DFT results

harmonic transition-state theory on r2SCAN+rVV10//rev-vdW-DF2 predicts that CH3CH2OH* → CH2CH2OH* + H* on Ru(0001) precovered with 1.3 dmbd nm⁻² (1.59 nm² cell, dmbd: 2,3-dimethylbutadiene) (remark: the same calculation in rev-vdW-DF2 missed its lab check on clean surfaces' barriers; any barrier to entering the layer is left out) has a log10 of the reactive sticking coefficient at 300 °C, neglecting site blocking by the layer of -1.5.